Simulation summary

[DFT-LDA] TaTiC₂ (R3̄m), shear strain of +5.4% between the [112̄0] and [0001] directions: density of electronic states g(E) within roughly 0.2 eV on either side of the Fermi level = 0.297 states/eV per atom, mean Fermi velocity ⟨vF⟩ = 6.662 10⁵ m/s
[PW91] TaTiSr₂O₆ (P4/mmm): density of electronic states g(E) within roughly 0.2 eV on either side of the Fermi level = 0.202 states/eV per atom
[DFT (PBE)] GaSrSO₂ (P4/mmm): density of electronic states g(E) within roughly 0.2 eV on either side of the Fermi level = 0.958 states/eV per atom
[PW91] PdSi (P6₃/mmc): density of electronic states g(E) within roughly 0.2 eV on either side of the Fermi level = 0.354 states/eV per atom, mean Fermi velocity ⟨vF⟩ = 8.947 10⁵ m/s, Hill-averaged shear modulus GH = 26.14 GPa, Young's modulus (Voigt–Reuss–Hill average) = 73.82 GPa, energy difference ΔE with respect to the P213 phase = -5.47 meV per atom, Poisson's ratio from the Hill-averaged bulk and shear moduli = 0.412
[DFT (PBE)] CdSnTe₂ (R3̄m), lattice parameters set to SnZnTe₂ values: density of electronic states g(E) within roughly 0.2 eV on either side of the Fermi level = 0.251 states/eV per atom, mean Fermi velocity ⟨vF⟩ = 6.653 10⁵ m/s
[DFT (PBEsol)] NiPtGeSi (Pm), at a pressure of 5 GPa: density of electronic states g(E) within roughly 0.2 eV on either side of the Fermi level = 0.256 states/eV per atom
[r2SCAN meta-GGA] HTT CuLa₂O₄, uniaxial [001] strain of +1%: density of electronic states g(E) within roughly 0.2 eV on either side of the Fermi level = 0.142 states/eV per atom, energy difference ΔE with respect to the unstrained lattice = 0.844 meV per atom, uniaxial stress σ (positive in tension) = 2.153 GPa
[DFT-LDA] ordered Zr₀.₅Ti₀.₅Te₂, two-dimensional crystal (remark: doubtful): density of electronic states g(E) within roughly 0.2 eV on either side of the Fermi level = 0.354 states/eV per atom